{"compound": "gaseous GeMe(OMe)3⁻", "system": "doublet, anion of: trimethoxy(methyl)germane", "method": "ωB97X-D3(BJ)", "remark": "the ion is at best metastable", "largest O-Ge-O angle [degrees]": 167}